Computed values

Q: What does r2SCAN+rVV10 with HSE06 band edges give for an oxygen atom occupying an antimony lattice site in ordered AlSb0.25As0.75 [P-43m]?
A: The charge-state transition level (1+/0) referenced to the VBM is 1.15 eV, the charge-state transition level (1+/0) under the CBM is 0.21 eV, the charge-state transition level (0/1-) referenced to the VBM is 1.20 eV and the charge-state transition level (0/1-) under the CBM is 0.16 eV.

Task: estimate the r2SCAN with HSE06 band edges result for a sulfur monovacancy in KAuS5 [Ibam] (on the crystallographic 16k site with (x, y, z) = (0.21, 0.18, 0.11)) (remark: further charges may be stable; From another starting structure this defect rearranged the whole cell, so a lower form exists, its energies are upper limits, and its levels may be wrong).
Answer: charge-state transition level (1+/0) referenced to the VBM 0.23 eV and charge-state transition level (1+/0) under the CBM 2.38 eV

Task: estimate the r2SCAN with HSE06 band edges result for a fluorine atom occupying an oxygen lattice site in Ca2Al2Hf2O9 [Pbcn] (Wyckoff position 8d at (0.01, 0.23, 0.93)) (remark: further charges may be stable).
Answer: charge-state transition level (1+/0) referenced to the VBM 5.60 eV and charge-state transition level (1+/0) under the CBM 1.25 eV

Q: What does PBE0 give for a vacancy of Be next to a vacancy of Be in wurtzite BeO [P63mc] (remark: v_Be–v_Be(+1) can rearrange into a lower defect; the host may rearrange around v_Be–v_Be(+1); v_Be–v_Be can rearrange into a lower defect)?
A: The charge-state transition level (1+/0) referenced to the VBM is 1.55 eV.

Task: estimate the HSE06 hybrid DFT result for a germanium atom occupying an yttrium lattice site next to a silicon atom occupying an yttrium lattice site in C-type yttria.
Answer: charge-state transition level (3+/2+) referenced to the VBM 0.56 eV, charge-state transition level (3+/2+) under the CBM 5.10 eV, charge-state transition level (2+/0) referenced to the VBM 3.30 eV, charge-state transition level (2+/0) under the CBM 2.36 eV, charge-state transition level (0/2-) referenced to the VBM 4.92 eV and charge-state transition level (0/2-) under the CBM 0.73 eV

Q: What does HSE06 hybrid DFT give for a copper-on-zinc antisite in CuZn3InS5 [P1] (crystallographic site 1a located at 0.99, 0.4, 0.79) (remark: further charges may be stable)?
A: The charge-state transition level (0/1-) referenced to the VBM is 0.45 eV and the charge-state transition level (0/1-) under the CBM is 1.73 eV.

Task: estimate the r2SCAN with HSE06 band edges result for Al on Zn's site in ZnP2S6 [C2/c].
Answer: charge-state transition level (1+/1-) referenced to the VBM 1.77 eV and charge-state transition level (1+/1-) under the CBM 1.27 eV

Q: What does HSE06 hybrid DFT give for a titanium monovacancy in karrooite (magnesium dititanate) (remark: further charges may be stable)?
A: The charge-state transition level (2+/1+) referenced to the VBM is 0.75 eV, the charge-state transition level (2+/1+) under the CBM is 3.73 eV, the charge-state transition level (1+/0) referenced to the VBM is 1.29 eV, the charge-state transition level (1+/0) under the CBM is 3.19 eV, the charge-state transition level (0/1-) referenced to the VBM is 1.72 eV and the charge-state transition level (0/1-) under the CBM is 2.76 eV.

Task: estimate the HSE06 hybrid DFT result for a magnesium atom occupying an aluminum lattice site in lithium aluminum nitride (Li3AlN2) [Ia-3] (remark: further charges may be stable).
Answer: charge-state transition level (0/1-) referenced to the VBM 0.63 eV and charge-state transition level (0/1-) under the CBM 3.52 eV

Task: estimate the r2SCAN with HSE06 band edges result for Gd on Zn's site in MgZn4S5 [P3m1] (site 1b at 1/3 2/3 0.1) (remark: further charges may be stable; 4f levels left out).
Answer: charge-state transition level (1+/0) referenced to the VBM 3.26 eV and charge-state transition level (1+/0) under the CBM 0.19 eV

Q: What does HSE06 hybrid DFT give for a zinc monovacancy in ZnPdF6 [R-3] (remark: further charges may be stable)?
A: The charge-state transition level (0/1-) referenced to the VBM is 0.91 eV, the charge-state transition level (0/1-) under the CBM is 2.96 eV, the charge-state transition level (1-/2-) referenced to the VBM is 1.39 eV and the charge-state transition level (1-/2-) under the CBM is 2.47 eV.

Task: estimate the r2SCAN with HSE06 band edges result for an arsenic interstitial in β-silicon nitride [P63/m] (remark: further charges may be stable).
Answer: charge-state transition level (0/1-) referenced to the VBM 3.35 eV, charge-state transition level (0/1-) under the CBM 2.42 eV, charge-state transition level (1-/3-) referenced to the VBM 4.48 eV and charge-state transition level (1-/3-) under the CBM 1.29 eV

Q: What does r2SCAN with HSE06 band edges give for a hydrogen interstitial in lithium hexafluoroarsenate (LiAsF6) [R-3]?
A: The charge-state transition level (1+/0) referenced to the VBM is 5.59 eV, the charge-state transition level (1+/0) under the CBM is 2.79 eV, the charge-state transition level (0/1-) referenced to the VBM is 6.03 eV and the charge-state transition level (0/1-) under the CBM is 2.35 eV.

Task: estimate the r2SCAN+rVV10 with HSE06 band edges result for a lanthanum atom occupying a lead lattice site in rocksalt lead(II) selenide (remark: further charges may be stable).
Answer: charge-state transition level (1+/0) referenced to the VBM 0.72 eV and charge-state transition level (1+/0) under the CBM 0.00 eV

Q: What does r2SCAN meta-GGA give for interstitial H next to interstitial O in diamond cubic Si [Fd-3m]?
A: The charge-state transition level (1+/1-) referenced to the VBM is 0.48 eV.

Q: What does r2SCAN+rVV10 with HSE06 band edges give for a zinc self-interstitial in ordered Hg0.25Zn0.75Te [Pmn21] (remark: further charges may be stable)?
A: The charge-state transition level (2+/1+) referenced to the VBM is 0.67 eV, the charge-state transition level (2+/1+) under the CBM is 0.97 eV, the charge-state transition level (1+/0) referenced to the VBM is 0.79 eV and the charge-state transition level (1+/0) under the CBM is 0.86 eV.